Calculated properties

cobalt monoaluminide (space group Pm-3m), (111) biaxial tension, equal in-plane strains, zero out-of-plane normal stress by DFT-r2SCAN (remark: run without spin, though a magnetic state lies lower at the highest stress) => stored elastic energy when biaxially strained by 24% 1041.9 meV atom⁻¹
gas-phase reaction LaCp2(OEt) → LaCp2 + OEt by PBE0-D3(BJ) (remark: not checked against measurements) => entropy of reaction at 298 K and 1 bar 176 J/(mol K)
gas-phase DI process e⁻ + SeCl(NiPr2) → 2e⁻ + SeCl⁺ + NiPr2 by CCSD(T)//ωB97X-D3(BJ) (remark: not checked against measurements) => thermodynamic threshold energy at 0 K 11.72 eV
amorphous phase of TeO2, reaction Te-O + NH3 → Te-NH2 + H-O of one molecule with one Te-O bond, one representative site, d(Te–O) = 1.99 Å, ∠Te–O–Te = 123°, attacked Te bound to 4 O, leaving O to 2 Te by rev-vdW-DF2 on r2SCAN+rVV10 geometries (remark: barely checked against measurements; a learned potential made the glass; other bonds change too; probably about 0.2 eV too low, to judge by coupled cluster on molecules; includes the molecule's move from another atom, where it may react more easily; the attacked bond doesn't fully break) => energy barrier relative to the most stable pre-reaction complex at the bond 1.47 eV
nickel trialuminide (space group Pnma), cementite structure with lattice parameters c < a < b, uniaxial tensile stress in the [001] direction, transverse stresses relaxed by RPBE => true tensile stress at 1% strain 1.28 GPa, true tensile stress at 2.5% strain 2.87 GPa, true tensile stress at 5% strain 5.40 GPa, true tensile stress at 7.5% strain 7.42 GPa, true tensile stress at 10% strain 8.00 GPa, true tensile stress at 12.5% strain 8.56 GPa
zinc-blende gallium monoarsenide (space group F-43m), Cu_Ga–N_As pair, lowest-energy structure taken separately for each charge by DD-r2SCAN => defect relaxation volume in charge state -1 at EF = E_VBM -33.5 Å³, relaxation volume in charge state -1 with the Fermi level at the conduction band minimum -51.7 Å³, lowest (most negative or least positive) strain derivative of the formation energy among defect orientations, (001) biaxial tension, charge state -1, Fermi level at the valence band maximum 165 meV/%, max. slope of formation energy vs. (001) biaxial tensile strain across orientational variants of the defect, q = -1, EF = VBM 207 meV/%, lowest slope of formation energy vs. tensile strain among defect orientations, uniaxial stress along [110], charge -1, Fermi level at the valence band maximum 64 meV/%, strain coefficient of the formation energy (tension positive) for uniaxial loading along [110] with free lateral relaxation, most positive over orientations, charge -1, Fermi level at EV 140 meV/%
intermediate of the gas-phase ligand exchange NiH(tmeda)Cl + BH3 → NiH2(tmeda) + BH2Cl, triplet, with both the old and the new bonds; tmeda: tetramethylethylenediamine by ωB97M-V//ωB97X-D3(BJ) (remark: not checked against measurements; a ground state's spin is unsure) => relative enthalpy at 298 K (vs. separated reactants) -87.9 kJ mol⁻¹
intermediate in the aqueous cleavage of the Si-C bond of SiF3-CH2F (a cluster model of a low-k film, as made or after a plasma) by OH⁻, 3 further explicit waters, etchant at 1 mol/L, associative path; at this point: adduct by ωB97M-V/SMD//B3LYP-D4 => Wiberg bond index (WBI) for the Si-C bond to the departing group 0.72, IAO atomic charge at the Si centre 1.91 e, IAO charge on the leaving C -0.40 e, Wiberg bond order of the new Si–O bond 0.69
bare TiN(100), surface Ti atom (bonded to 5 N, and to O of the adsorbate; level with the adsorbate-free surface's top heavy atom) beside intact adsorbed WOCl4, coverage 0.86 per nm² by r2SCAN+rVV10 => shortest Ti–N bond length 2.10 Å, maximum bond distance r_max(Ti–N) 2.15 Å, Ti–O bond length to the adsorbate 2.03 Å
HF2⁻-induced splitting of In(OH)2(H2O)-NHIn(OH)2(H2O) (InN model cluster) at its In–N bond under aqueous conditions, 3 additional explicit H₂O, etchant at 1 mol L⁻¹, path starting with binding of the new group at the metal center by LC-ωPBE-D3(BJ)/SMD//B3LYP-D4 (remark: this method missed its lab check; the metal has fewer neighbors than in many solids, so may react far more easily than its film; the metal may hold too few waters; ωB97M-V's barriers on metals are below measured ones; forms with a further bridge, which can be much lower, were left out) => overall free-energy barrier ΔG‡ (25 °C, largest climb from the reactants or any earlier minimum) 62.1 kJ mol⁻¹, log10 of the per-bond transition state theory rate in s⁻¹ at 25 °C in 1 M etchant 1.9
α-aluminum(III) oxide (space group R-3c), C_Al–Hf_Al pair, charge +1, spin 1/2, about C3 symmetry, nucleus: Al with 6 O at 1.77 to 2.21 Å, 3.0 Å from the atom with the most spin, mean of 3 alike by DD-PBE0 on HSE06 geometries (remark: this charge is never the stable one; the sign means little, as η is near 1) => aluminum-27 nuclear quadrupole coupling eQV_zz/h -7.22 MHz
protonolysis channel of the gas-phase AlH(CH3)2 + (CH3)3CNH2 reaction leading to Al((CH3)3CNH)(CH3)2 + H2 by PW6B95-D3(BJ)//ωB97X-D3(BJ) => enthalpy change from reactants to products at 298 K -85.8 kJ mol⁻¹
bare W(110) surface, Zn atom (bonded to 4 W of the surface) of the adsorbed product of the step ZnEt* → Zn* + Et* (earlier: ZnEt2 dissociates at its bond to Et), adsorbate coverage of 0.88 per nm² by r2SCAN+rVV10 (remark: the product may have lower forms) => shortest Zn–W bond length to the surface 2.56 Å, max. Zn-W bond length (adsorbate-substrate) 2.98 Å, z coordinate relative to the highest non-hydrogen atom of the slab without adsorbate 2.0 Å
Ir(111), with a quarter layer of O in fcc hollows (2×2), after adsorbing 23.6 F per nm², 1.02 nm² cell by r2SCAN+rVV10 (remark: a rebuilt layer, which a real surface needn't reach; from a provisional projection) => pre-modification ⟨ICOHP(Ir–O)⟩ over unbroken backbonds of outward-displaced surface Ir coordinated by 4 added F -3.44 eV, mean ICOHP of unbroken Ir–O backbonds after surface modification (lifted surface Ir bound to 4 added F) -5.86 eV
sinoite (disilicon dinitride oxide), P_Si–P_Si pair, charge -1, spin 1/2, about C1 symmetry, nucleus: P with 3 N at 1.53 to 1.69 Å and 1 O at 1.59 Å, part of the defect, 4.84 Å from the atom with the most spin by DD-PBE0 on HSE06 geometries (remark: this charge is never the stable one; the isotropic part lacks core polarization) => isotropic ³¹P hyperfine coupling constant -0.27 MHz, dipolar ³¹P hyperfine coupling T (A∥ = A_iso + 2T) 0.24 MHz
N2H4* on NH-precovered Ru(10-15), 8.9 NH nm⁻², 1.35 nm² surface supercell by rev-vdW-DF2 => net charge of the adsorbed species by Bader analysis 0.08 e, adsorbate-induced work function change -0.28 eV, highest harmonic wavenumber of the adsorbate 3356 cm-1
α-cristobalite SiO2(101) with a single-silanol density of 4.9 nm⁻², reaction O-Zr(C5H5)(OH)2* + H2O → O-Zr(OH)3* + CpH (co-reactant's ligand exchange; following O-H* + ZrCp(NMe2)3 → O-Zr(C5H5)(NMe2)2* + HNMe2 and then O-Zr(C5H5)(NMe2)2* + H2O → O-Zr(C5H5)(NMe2)(OH)* + HNMe2 and then O-Zr(C5H5)(NMe2)(OH)* + H2O → O-Zr(C5H5)(OH)2* + HNMe2; the grafted Zr is bonded to one O of the surface), 1.63 nm² surface cell by HSE06-D3(BJ)//r2SCAN+rVV10 with a ωB97M-V cluster correction (remark: r2SCAN+rVV10 missed its lab check on barriers; a higher saddle may lie on the way; a lower path may exist) => forward barrier from the adsorbed state 1.26 eV, transition-state energy relative to the separated reactants 0.51 eV, reverse barrier from the adsorbed products 0.73 eV, overall activation energy (maximum energy increase from any state to any later state, including desorption) 1.26 eV
O-site F in amorphous Ga-Zn mixed oxide ([Ga]:[Zn] = 5:1), O site, originally CN = 3 with r(O–Ga) = 1.81, 1.87, 1.96 Å, EC − EF = 0, w.r.t. ½F2 and ½O2 by DD-PBE0 (remark: a learned potential made the glass; not checked against measurements; one site in one model) => ΔEf (charge +1) 0.32 eV
bare amorphous InGaZnO4, band of the symmetric C-H stretch of CH3 bonded to Ga (one mode per cell) at the reacting site before the step AlMe2* → AlMe* + Me* (earlier: AlMe3 monomer dissociates at its bond to Me), 1.2 nm² cell by DFT-PBEsol (remark: not checked against measurements; one small patch, and a learned potential made the glass) => per-cell infrared absorption intensity for light polarized normal to the surface 0.7 km/mol
single Pt adatom on a MoTe2 monolayer by r2SCAN+rVV10 (remark: this method missed its lab check on barriers) => activation energy for adatom hopping along the easiest direction 0.734 eV
polar Pca2₁ phase of Hf0.5Zr0.5O2 with 12.5 cat.% Ti, film orientation (001), -2% biaxial strain, Hf14Zr14Ti4O64 simulation cell, one quasi-random structure by HSE06 on r2SCAN+rVV10 geometries (remark: not checked against measurements) => theoretical bandgap (counting any defect levels) 4.66 eV
an extra Bi atom in amorphous Ru37Ta37N26, relaxed from the largest voids, mean over sites by RPBE on r2SCAN geometries (remark: not checked against measurements; a learned potential made the glass) => E_sol (ref. bulk Bi) 2.63 eV
Au interstitial in hydrogenated amorphous silicon nitride (a-SiN:H, 20 at.% H), mean over the most stable site of each cell by DFT-r2SCAN (remark: not checked against measurements; the glass is a bond-switching model; the guest binds to a flaw of the glass in some cells; inside a band) => (+3/+1) transition level above the valence band -0.11 eV
initially bare GaN(10-10), after replacing 2 N by 3 O at 3.0 places per nm², surface unit cell of 0.99 nm² by r2SCAN+rVV10 (remark: from a provisional projection) => mean ICOHP in the starting surface of the gallium–nitrogen back bonds that remain intact, surface Ga subsequently bonded to 2 added O -5.55 eV, ⟨ICOHP⟩ of intact Ga–N backbonds, after modification, surface Ga with 2 added O -5.39 eV
bare tetragonal SrTiO3(001), SrO-ended, etch step PF3(g) → F (on 3 Sr and 1 Ti) + PF2 (on 1 O and 2 Sr), with the surface's Ti-O, Sr-O and Sr-O parted (PF3 breaking its P-F bond), 1.21 nm² cell by rev-vdW-DF2//r2SCAN+rVV10 (remark: not checked against measurements) => reaction energy referenced to the separated reactants -2.87 eV
solid Er(C11H20N2)(C11H19N2)3 (C11H20N2 has SMILES CC(C)(C)c1cc(C(C)(C)C)[nH]n1, C11H19N2 has SMILES CC(C)(C)c1cc(C(C)(C)C)[n-]n1), crystal of discrete molecules packed in P21/c, 4 f.u. in the primitive cell by r2SCAN-D4//rev-vdW-DF2 (remark: the same calculation in rev-vdW-DF2 missed its lab check on differences between like compounds) => electronic sublimation energy (no vibrational corrections) 164.7 kJ mol⁻¹, sublimation enthalpy at 298 K from the static energy with a −2RT correction 159.8 kJ mol⁻¹, D4 contribution to ΔE_sub (static) 130.6 kJ mol⁻¹
near-interface Si dangling bond with three O back-bonds at SiO2/Si-strained Si0.5Ge0.5(001), 3.6 Å into the amorphous SiO2 from interface 2, total charge 0, reaction: Si-F + H2O → Si-OH + HF by DFT-HSE06 (remark: one path at one site in one model; the products have a lower arrangement; not checked against measurements) => activation energy for the reverse reaction, Ea,r 0.61 eV, energy of the final state relative to the initial state 0.68 eV
triniobium aluminide (space group Pm-3n), free-standing (100) nanofilm (thickness 1.5 nm), 11-layer slab, Al/Nb-terminated on both sides, transport along the lower-conductivity in-plane <100> direction at 300 K by RPBE on rescaled r2SCAN geometries (remark: not checked against measurements; functionals differ widely on its moments) => ballistic conductance normalised to width 7.27 G₀/nm, Sharvin conductance per unit area 0.374 ×10¹⁵ S/m², (G_bal/A)/(G_bal/A)_bulk 0.389, relative conductivity σ/σ_bulk (constant-τ approximation, same τ for both) 0.204
monoclinic zirconium(IV) oxide (space group P21/c), Ir_Zr center, charge +1, spin 1, about C1 symmetry, nucleus: Zr with 7 O at 2.04 to 2.39 Å, 3.37 Å from the atom with the most spin by PBEsol on HSE06 geometries (remark: not checked against measurements; the ground state is unsure) => quadrupolar coupling constant of ⁹¹Zr -28.8 MHz
gaseous SeMe(OtBu), name: (tert-butoxo)(methyl)selenium by ωB97X-D3(BJ) => Hirshfeld charge q(Se) 0.11 e, net Hirshfeld charge on the Me ligand 0.01 e, Hirshfeld (stockholder) charge of the t-butoxy moiety -0.12 e
clean InN(10-10), reaction NH2N(CH3)2(g) → NH2* + N(CH3)2* (dissociative adsorption; NH2 goes to the In atom and N(CH3)2 to the N atom) at two bonded surface atoms (bare In and bare N), 1.61 nm² cell by transition-state theory on RPBE//r2SCAN+rVV10 (remark: r2SCAN+rVV10 missed its lab check on barriers; a carrier lies partly on the slab's underside; a higher saddle may lie on the way) => log10 r (r in s⁻¹ per free site), from the gas phase at 1 Torr and 400 °C -11.8, log10 r (r in s⁻¹ per free site), from the gas phase at 1 Torr and 550 °C -9.6, log10 r (r in s⁻¹ per free site), from the gas phase at 1 Torr and 700 °C -8.0, log10[k(400 °C)/s⁻¹], starting from the adsorbed state -4.6, log10[k(550 °C)/s⁻¹], starting from the adsorbed state -1.4, log10[k(700 °C)/s⁻¹], starting from the adsorbed state 0.9
near-interface Si dangling bond with three C back-bonds at SiO2 on both polar faces of 4H-SiC, in model 3, 0.6 Å into the 4H-SiC from interface 1, the Si face, (0001), of 4H-SiC against SiO2, total charge 0, reaction: Si• + H2O → Si-OH + H by DFT-HSE06 (remark: one path at one site in one model; the released atom ends up bonded, not free; the top is that of the reactants' approach, before the bond breaks; not checked against measurements) => apparent reaction barrier measured from the isolated neutral dangling bond and gaseous H2O 0.12 eV